HSE06 hybrid DFT run on tetragonal (P42/nmc) phase of HfO2 with cation-site Ta on 3.12% of cation sites and anion-site N on 1.56% of anion sites, fully relaxed, single Hf31TaO63N SQS (remark: the same calculation in r2SCAN+rVV10 missed its lab check; the tetragonal cell is distorted, and is tetragonal only on average; the cell is held, and may deform if free; functionals disagree widely) finished: direction-averaged clamped-strain static permittivity = 26.4, minimum principal value of the static relative permittivity tensor at fixed strain = 17.3, intermediate principal component of the static permittivity tensor (clamped) = 23.0, largest principal static dielectric constant at fixed strain = 38.7
B2GP-PLYP-D3(BJ)//ωB97X-D3(BJ) run on gas-phase dissociation GaMePh → GaMe + Ph (remark: not checked against measurements) finished: bond dissociation energy (BDE) at 0 K = 1.97 eV
RPBE//r2SCAN+rVV10 run on bare tetragonal SrTiO3(001), SrO-ended, etch step *OH + *OH → *O + H2O(g) (H2O forming from OH and a neighbouring OH; once the site has reacted with 2 HBr), 1.21 nm² cell (remark: not checked against measurements; the initial surface may have a lower form) finished: ΔE to the separated products = 0.93 eV
r2SCAN+rVV10 run on hydroxylated wurtzite ZnO(0001), with 5.6 bridging OH per nm², gain peak (mostly the umbrella of CH3 bonded to Si) in the infrared difference spectrum (after less before, reacting groups only, field normal to the surface, 20 cm-1 line width) of the step O-H* + SiMe3(NMe2) → O-SiMe3* + HNMe2, 1.1 nm² cell (remark: such values missed their lab check in r2SCAN+rVV10; the slab has an unscreened polarization field; the product may have lower forms) finished: harmonic vibrational wavenumber ν̃ = 1260 cm⁻¹
BEEF-vdW on rescaled rev-vdW-DF2 geometries run on ferromagnetic Co(0001) slab with one Si-for-Co substitution 4.0 Å below the surface (remark: the same calculation in rev-vdW-DF2 missed its lab check on pure metals) finished: substitution energy ΔE_sub (Si source: solid Si, Co sink: bulk ferromagnetic Co) = -0.84 eV
r2SCAN meta-GGA run on amorphous gallium zinc oxide with an atomic Ga:Zn ratio of 1:1, O atom (neighbours Ga at 1.86 Å (which has 5 O), Ga at 1.94 Å (5 O), Zn at 1.99 Å (5 O), Zn at 2.16 Å (5 O); 2.51 Å from the defect) at interstitial H (charge 0; as H on metal; nearest metals Zn at 1.7 Å, Zn at 2.4 Å, Ga at 2.6 Å, Zn at 2.9 Å and Ga at 3.0 Å) (remark: a learned potential made the glass; this form is never the stable one in HSE06) finished: ¹⁷O isotropic hyperfine coupling constant = -36.4 MHz, ¹⁷O hyperfine principal value (smallest in magnitude) = -19.7 MHz, principal ¹⁷O HFCC (middle in magnitude) = -19.9 MHz, largest-magnitude principal value of the ¹⁷O hyperfine tensor = -69.5 MHz
optB88-vdW//r2SCAN+rVV10 run on clean W(110), reaction HfCl4 → HfCl3* + Cl* at a full inhibitor layer of benzaldehyde (bound by benzaldehyde → C7H5O* + ½ H2; 2.0 per nm²), 1.48 nm² surface unit cell (remark: not checked against measurements; from a constrained structure, not a true saddle; the inhibitors move aside, over an unknown barrier) finished: E_TS relative to the separated reactants = -1.26 eV, energy barrier with respect to the adsorbed state = 0.04 eV, shift of the transition-state energy by the inhibitor, inhibited less uninhibited surface, each at its best site = 1.18 eV
ωB97X-D3(BJ) run on gaseous Si(SiH3)2⁺, doublet, cation of: bis(silyl)silicon finished: Hirshfeld atomic charge of central Si = 0.46 e, Hirshfeld charge on each silyl ligand = 0.27 e, Hirshfeld spin population on the central Si atom = 0.74, Hirshfeld spin population on each silyl ligand = 0.13
PBE0-D3(BJ)//ωB97X-D3(BJ) run on gas-phase oxidative-addition pathway from Ir(CH2CHCH2)(CO)3 + H2O to IrH(CH2CHCH2)(OH)(CO)3 (remark: the same calculation in ωB97M-V missed its lab check on transition metals' reaction enthalpies) finished: enthalpy of reaction at 298 K = 99.2 kJ mol⁻¹
r2SCAN+rVV10//rev-vdW-DF2 run on CHOH(ads) on Cl-precovered Mo(110) with an Cl areal density of 8.9 × 10^14 cm⁻², 1.12 nm² surface supercell (remark: the same calculation in rev-vdW-DF2 missed its lab check on clean surfaces; an adsorbed state may be short-lived) finished: ΔE_ads relative to the clean surface (positive = weaker adsorption) = 1.19 eV
r2SCAN on HSE06 geometries run on baddeleyite-type HfO2, Sn-on-Hf substitution (SnHf), charge -1, spin 1/2, about C1 symmetry, nucleus: Sn with 6 O at 2.06 to 2.37 Å, part of the defect and with the most spin (remark: this charge is never the stable one; the isotropic part lacks core polarization) finished: isotropic ¹¹⁹Sn hyperfine coupling constant A_iso = -26738 MHz, ¹¹⁹Sn dipolar hyperfine coupling T (A∥ = a_iso + 2T) = -69.4 MHz
binary-encounter-Bethe (BEB) theory on Hartree-Fock orbitals with an ωB97M-V threshold run on gaseous IrO2(OH)2, name: dihydroxodioxoiridium (remark: not checked against measurements; its ionization threshold is unsure; Hartree-Fock's electronic state may differ from DFT's) finished: total ionization cross section at an incident electron energy of 70 eV = 9.49 Å², total ionization cross section at an incident electron energy of 100 eV = 9.91 Å², total ionization cross section at an incident electron energy of 200 eV = 8.73 Å², total ionization cross section at an incident electron energy of 500 eV = 5.58 Å², total ionization cross section at an incident electron energy of 1000 eV = 3.50 Å²
RPBE on rescaled rev-vdW-DF2 geometries run on F_Ni substitutional defect 4.4 Å beneath the Ni-terminated (100) surface of δ-Ni2Si, indices refer to a cell with b < a < c (remark: the same calculation in rev-vdW-DF2 missed its lab check on pure metals; the clean slab may be magnetic) finished: substitution energy with F referenced to HF(g) − ½ H2(g) and Ni to ferromagnetic bulk Ni = 3.37 eV
ωB97M-V//ωB97X-D3(BJ) run on the gas-phase protolysis Ir(MeCp)(chd) + HCl → Ir(chd)Cl + MeCpH, MeCpH: 1-methylcyclopentadiene, chd: 1,3-cyclohexadiene finished: Eckart transmission coefficient for the highest-energy transition state at 100 °C = 1, Eckart transmission coefficient for the highest-energy transition state at 200 °C = 1, Eckart transmission coefficient for the highest-energy transition state at 300 °C = 1, Eckart transmission coefficient for the highest-energy transition state at 400 °C = 1
HSE06 hybrid DFT run on ZrPdGe [Pnma], r2SCAN-relaxed structure, b < a < c (remark: its Fermi surface is small, so slight doping could change this greatly) finished: (ρ₀λ)_a, constant mean free path = 250 ×10⁻¹⁶ Ω m², (ρ₀λ)_b, constant mean free path = 136 ×10⁻¹⁶ Ω m², ρ₀λ product along c (constant mean free path approximation) = 284 ×10⁻¹⁶ Ω m², product of bulk resistivity and electron mean free path ρ_0λ (constant λ, conductivity averaged over directions) = 201 ×10⁻¹⁶ Ω m²
optB88-vdW//rev-vdW-DF2 run on breakdown of Al(CH3)F2 already adsorbed on Al/Co-terminated CoAl(110) into AlF2* and CH3* (remark: this method puts whole depositions too far uphill) finished: ΔE of reaction with adsorbates at infinite separation = -0.11 eV
r2SCAN meta-GGA run on β-Si3N4(10-10) slab carrying 4.5 NH2 and 4.5 NH per square nanometer, recoil ejection of NH2 from the surface, whole NH2 group kicked along the outward surface normal, 1 N–Si bond to the surface, group's N atom 0.52 Å below the topmost atom, 1.32 nm² cell, 0 K finished: pre-recoil N–Si bond distance between the kicked species and the surface = 1.73 Å, mean N-H bond length within the group (before the kick) = 1.02 Å, group Bader charge q_Bader before recoil = -0.76 e, Bader effective charge of the struck nitrogen atom before momentum transfer = -1.64 e, average Bader charge on the bonded Si neighbours prior to recoil = 3.08 e
HSE06 ΔSCF on r2SCAN geometries run on amorphous indium gallium oxide with an atomic In:Ga ratio of 3:1, O atom (of a hydroxyl; neighbours In at 2.20 Å (which has 6 O), In at 2.27 Å (6 O), In at 2.37 Å (5 O); H at 0.977 Å; 0.98 Å from the defect) at interstitial H (charge +1; as a hydroxyl; nearest metals In at 2.5 Å, In at 2.7 Å, In at 2.7 Å, In at 2.9 Å and In at 3.2 Å) (remark: a learned potential made the glass; without the cell's charged background, about 0.2 eV higher per unit of positive charge) finished: ΔBE(O 1s) relative to the O mean in the defect-free film = 1.74 eV
CCSD(T)//ωB97X-D3(BJ) run on F-loss channel forming CBr⁻ in DEA to gaseous CFBr (remark: not checked against measurements) finished: thermochemical onset at 0 K = 3.48 eV
ωB97M-V/C-PCM//B3LYP-D4 run on NH3-induced splitting of Ge(SiH3)(OH)2-SiH3 (SiGe model cluster) at its Ge–Si bond under aqueous conditions, 3 additional explicit water molecules, 1 M etchant, direct pathway without adduct formation (remark: this method missed its lab check) finished: G(reactant complex) − G(separated reactants) at 25 °C = 15.1 kJ mol⁻¹, ΔG of the intermediate vs. separated reactants (bond broken, new group bound to the center, 25 °C) = 140.0 kJ mol⁻¹, G(TS2) − G(separated reactants) for H transfer at 25 °C = 141.5 kJ mol⁻¹, ΔG of the product complex vs. separated reactants (25 °C) = 18.3 kJ mol⁻¹
PBEsol ΔSCF on r2SCAN+rVV10 geometries run on gaseous triphenylbismuth (BiPh3), C atom (bonded to H and 2 C; the 3rd highest in binding energy of 3 such; one of 6 alike), isolated-molecule calculation (remark: its lab check passed, but lacked some of these elements) finished: C 1s ionization potential (IP, relative to vacuum, aligned to one experimental line) = 289.80 eV, ΔBE(C 1s) vs. gas-phase CH4 (reference C bonded to 4 H) = -1.04 eV
DFT (PBEsol) run on wurtzite AlN co-doped with Zn (33.3% of cation sites) and Ta (16.7% of cation sites), cell and ions relaxed to zero stress, one Al24Zn16Ta8N48 SQS cell, single ferroelectric domain (remark: the same calculation in r2SCAN+rVV10 missed its lab check; linear only in small strains) finished: piezoelectric strain coefficient d33 = 16.4 pm/V, piezoelectric strain coefficient d31 = -5.3 pm/V, piezoelectric strain coefficient d15 = -3.1 pm/V, piezoelectric strain coefficient d33,f of a laterally clamped film, along c = 10.74 pm/V
transition-state theory on optB88-vdW//r2SCAN+rVV10 run on non-crystalline Al2O3 with 7.2 surface OH groups per square nanometer, butylsilane adsorbed, A = 1.11 nm², P = 10 Pa (remark: not checked against measurements; includes a surface proton's move; one patch of a glass that a learned potential made; the slab has a lower form) finished: base-10 logarithm of the equilibrium fractional coverage of the intact adsorbate at 250 °C, without reactions = -5.5
HSE06 hybrid DFT run on InGaZnO4 [P2/m], pair made of a Si-on-Ga substitution and an O vacancy defect (SiGa–VO), cation-ordered structure, O site coordinated by 1 Ga + 3 In, average distance 2.15 Å, total magnetic moment 1 μB for q = +2 and 0 μB for q = +1, metastable configuration for q = +1 (remark: one charge is never the lowest (negative U); the pair isn't bound at some charges; such values missed their lab check) finished: structural relaxation energy of the q = +2 state from the atomic positions of the q = +1 state = 0.95 eV, Huang–Rhys S of the final charge state +2 after a vertical transition at the geometry of charge state +1 = 44, 1D effective phonon energy ħΩ, charge +2, +2/+1 CCD = 17 meV, 1D effective phonon energy ħΩ, charge +1, +2/+1 CCD = 19 meV, 0 K emission peak width (FWHM) for capture of a VBM hole by the +1 charge state = 0.44 eV